Simulation summary

Compound  Symmetry  Case  Functional  Remark  E_em for hole capture at q = -3 (vertical, if radiative) [eV]  Vertical absorption energy for exciting a valence band electron to the defect at charge -2 [eV]
monoclinic HfO2  P21/c  Pd on Hf's site, net spin 0 μB at charge -2 and 1 μB at charge -3  DFT-HSE06  the host also self-traps holes; such energies were too low in their lab check  3.07  5.72